{"formula": "H_i in a-In-Zn-O (In:Zn = 2:1)", "case": "sample #7 (168 atoms), Fermi level at the CBM, relative to ½H2", "xc": "HSE06", "remark": "a learned potential made the glass; not checked against measurements; includes a lasting rearrangement of the glass", "ΔEf of OH adjacent to two trapped electrons at its lowest-energy site (q = -1) [eV]": 0.29}
{"formula": "H_i in a-In-Zn-O (In:Zn = 1:1)", "case": "sample #4 (162 atoms), Fermi level at the CBM, relative to ½H2", "xc": "r2SCAN", "remark": "a learned potential made the glass; not checked against measurements; corrected for the glass's own relaxation", "formation energy of the energetically most favourable site, charge +1 [eV]": -1.76}
{"formula": "interstitial H in amorphous In-Ga-Zn-O with an In:Ga:Zn atomic ratio of 2:3:1", "case": "sample #1 (174 atoms), Fermi level at the CBM, relative to ½H2", "xc": "r2SCAN", "remark": "a learned potential made the glass; not checked against measurements", "formation energy of the energetically most favourable site, charge +1 [eV]": -1.02, "formation energy at the most stable site in charge state -1 (hydride only at charge -1) [eV]": 0.92}
{"formula": "H at an interstitial site in a-In2O3", "case": "sample #6 (180 atoms), Fermi level at the CBM, relative to ½H2", "xc": "HSE06", "remark": "a learned potential made the glass; not checked against measurements; includes a lasting rearrangement of the glass", "ΔEf of OH adjacent to two trapped electrons at its lowest-energy site (q = -1) [eV]": 0.55}